First-principles data

Crystal; Space group; Case; Theory; Result; observed
Ca2Bi10O17; No. 1; -; r²SCAN+rVV10; "theoretical density 8.38 g/cc; energy above the convex hull of competing phases 38 meV atom⁻¹; E_coh per atom 4.29 eV atom⁻¹"; -
Cr2Mn3Ga; P4/mmm; -; DFT-r2SCAN; "theoretical density 6.52 g/cc; energy above the convex hull of competing phases 57 meV atom⁻¹; E_coh per atom 3.31 eV atom⁻¹; electronic density of states at the Fermi level N(EF) 0.63 per eV per atom"; -
GeTe2; No. 122; -; r²SCAN+rVV10; "theoretical density 5.36 g/cc; energy above the convex hull of competing phases 25 meV atom⁻¹; E_coh per atom 3.04 eV atom⁻¹"; -
rhombohedral Bi2Te3; -; -; r²SCAN+rVV10; "theoretical density 7.59 g/cc; energy above the convex hull of competing phases -64 meV atom⁻¹; E_coh per atom 2.79 eV atom⁻¹"; density = 7.856 g/cm³, cohesive energy = 2.34 eV per atom (heats of formation)
Fe8VO4(PO4)7; No. 1; -; r²SCAN+U; "theoretical density 2.59 g/cc; energy above the convex hull of competing phases 35 meV atom⁻¹"; -
perovskite CdVO3; No. 62; -; r²SCAN+U; "theoretical density 6.58 g/cc; energy above the convex hull of competing phases 45 meV atom⁻¹"; -
Pd14Ru2CTe16; No. 38; no spin; DFT-r2SCAN; "theoretical density 8.79 g/cc; E_coh per atom 3.68 eV atom⁻¹; electronic density of states at the Fermi level N(EF) 0.487 per eV per atom"; -
Ni(NO3)2·2H2O; P21/c; -; r²SCAN+U+rVV10; "theoretical density 2.68 g/cc; energy above the convex hull of competing phases -7 meV atom⁻¹"; -
9R-BaMnO3; -; -; DFT-r2SCAN; "theoretical density 6.19 g/cc; energy above the convex hull of competing phases -28 meV atom⁻¹; E_coh per atom 5.38 eV atom⁻¹"; BaMnO3 (β, hexagonal, P63/mmc): density = 6.07 g/cm³ (pycnometry)
Mg8Sn; No. 63; -; DFT-r2SCAN; "theoretical density 2.56 g/cc; energy above the convex hull of competing phases 50 meV atom⁻¹; E_coh per atom 1.92 eV atom⁻¹; electronic density of states at the Fermi level N(EF) 0.39 per eV per atom"; -
Cs2SnAs2Se9; No. 4; -; r²SCAN+rVV10; "theoretical density 4.77 g/cc; energy above the convex hull of competing phases 0 meV atom⁻¹; E_coh per atom 3.08 eV atom⁻¹"; Cs2SnAs2Se9 (monoclinic): density = 4.761 g/cm³ (single crystal, X-ray density)
AgPb15Zr16O48; R3; -; r²SCANh; "theoretical density 7.91 g/cc; energy above the convex hull of competing phases 63 meV atom⁻¹"; -